{"compound": "a-InGaZnO4 (low density, 4.75 g/cc)", "system": "Ga atom (bonded to 4 O; 3.60 Å from the defect) at an O vacancy holding one H (charge -1; as H on metal; the missing O was bonded to 2 In and 1 Zn; nearest metals In at 2.1 Å, In at 2.1 Å, Zn at 2.2 Å, Zn at 2.7 Å and Zn at 3.6 Å)", "method": "r2SCAN", "remark": "not checked against measurements; a learned potential made the glass; metals trap two of the electrons, and in HSE06 such forms are almost never as stable as charge +1; without the cell's charged background, about 0.2 eV higher per unit of positive charge; with the core hole its sign may differ", "initial-state ΔBE(Ga 1s) vs. the Ga mean in the defect-free film [eV]": 0.13, "initial-state Ga 1s core-level shift (CLS) from the same atom's binding energy in the pristine structure [eV]": 0.03}